First-principles data

[r2SCAN+rVV10] PtAu2O5 (#14): calculated bandgap = 0.94 eV